the reaction Ru(CO)4* → Ru(CO)3* + CO* on Ru(0001) precovered with 9.8 H per nm², 1.02 nm² cell | rev-vdW-DF2 (remark: this method missed its lab check on clean surfaces' barriers; a ligand is bound by another atom than usual; it may split as it lands) | activation barrier from the adsorbed reactant: 0.16 eV
reaction Rh(C2H4)2(Cp)* → Rh(cyclo[CCHCHCHCH])(C2H4)2* + H* on Rh(211) precovered with 1.7 (Cp) per nm², A = 1.78 nm² | optB88-vdW//rev-vdW-DF2 (remark: the same calculation in rev-vdW-DF2 missed its lab check on clean surfaces' barriers; the layer rearranges into a higher form than its reference, and a lower one may exist; an adsorbate's ring lies on the surface, and has nearly left its metal; an adsorbed state may be short-lived; the search may have missed a lower arrangement of the layer) | activation barrier from the adsorbed reactant: 0.92 eV
reaction Mo((CH3)3CN)2(N(CH3)2)2* → Mo(CH3C(CH2)(CH3)N)((CH3)3CN)(N(CH3)2)2* + H* on Mo(321) precovered with 5.4 CO per nm², A = 1.67 nm² | r2SCAN+rVV10//rev-vdW-DF2 (remark: the same calculation in rev-vdW-DF2 missed its lab check on clean surfaces' barriers) | activation barrier from the adsorbed reactant: 0.66 eV | energy of the transition state relative to the gas-phase reactant: -3.10 eV | energy of the transition state less that on the clean surface, both relative to the gas: 1.63 eV
reaction Ir(EtCp)(cod)* → Ir(cyclo[CCH2CH2CHCHCH2CH2CH])(EtCp)* + H* on Ir(211) precovered with 7.7 CO per nm², 1.82 nm² cell, cod: 1,5-cyclooctadiene | rev-vdW-DF2 (remark: this method missed its lab check on clean surfaces' barriers; the barrier may be too high, as the path starts above the reactants' lowest state) | activation barrier from the adsorbed reactant: 1.82 eV